* diamond cubic silicon in Fd-3m, No. 227, zinc on a lattice site next to germanium on a lattice site (Zn(Si)–Ge(Si)), charge 0, spin 1, about Cs symmetry, nucleus: Si with 3 Si at 2.35 to 2.36 Å and 1 Ge at 2.40 Å, 2.4 Å from the atom with the most spin, mean of 2 alike: HSE06 (remark: the ground state is unsure; the isotropic part lacks core polarization) principal ²⁹Si hyperfine value (smallest in size) 1.10 MHz, principal ²⁹Si hyperfine value (middle in size) 1.63 MHz, principal ²⁹Si hyperfine value (largest in size) -6.74 MHz